First-principles data

According to r²SCAN, the (100) face of Sr3NaSb2H (Immm) (d_slab = 4.7 Å) has a calculated bandgap of 1.25 eV.

According to PBEsol, the (100) face of Ni2PtMo (I4/mmm) (d_slab = 3.7 Å) has an electronic DOS in a window of about ±0.2 eV centered on the Fermi energy of 1.586 states/eV per atom.